Calculated properties

| Crystal | Symmetry | System | Functional | Smallest-magnitude principal component of the carbon-13 HFC tensor [MHz] | Principal ¹³C hyperfine coupling constant of intermediate magnitude [MHz] | A(¹³C) principal value (largest in magnitude) [MHz] | Core polarisation term of the ¹³C isotropic HFCC [MHz] |
|---|---|---|---|---|---|---|---|
| cubic diamond (C) | - | substitutional W dopant (W_C), charge +1, spin 1/2, about D2d symmetry, nucleus: C with 4 C at 1.50 to 1.56 Å, 2.61 Å from the atom with the most spin, mean of 8 alike | HSE06 | 29.7 | 29.8 | 37.0 | -1.47 |
| 4H-SiC | P63mc, hexagonal | Mo interstitial (Mo_i), 4H polytype, charge +1, spin 1/2, about C3v symmetry, nucleus: C with 4 Si at 1.88 to 1.99 Å and 1 Mo at 2.31 Å, 2.31 Å from the atom with the most spin, mean of 3 alike | HSE06 | -4.62 | -5.39 | -6.08 | 0.63 |